Computed values

BaTbMgFeO5 [#99] | HSE | energy of formation: -2.75 eV/atom
MgZnBe2Te4 [#7] | r²SCAN | energy of formation: -0.61 eV/atom
Mg26SiTe27 [#160] | r²SCAN | energy of formation: -0.99 eV/atom
PdPS [#60] | r²SCAN+rVV10 | energy of formation: -0.51 eV/atom
CsTaTeO6 [#74] | r²SCAN | energy of formation: -2.17 eV/atom
Ti3WN6 [#43] | r²SCAN | energy of formation: -1.14 eV/atom
InSb [#166] | r²SCAN+rVV10 | energy of formation: -0.09 eV/atom; vs observed: InSb (zincblende, F-43m): formation enthalpy = -30.5 kJ/mol (300 K)
Dy4HgS2 [#63] | r²SCAN | energy of formation: -1.53 eV/atom
Nb6I13F [Cc] | r²SCAN+rVV10 | energy of formation: -0.77 eV/atom
Ac5Ge3 [#193] | r²SCAN+rVV10 | energy of formation: -0.71 eV/atom
Pt5Cu3P2 [#139] | r²SCAN | energy of formation: -0.23 eV/atom
Ba3Ge4 [#71] | r²SCAN+rVV10 | energy of formation: -0.67 eV/atom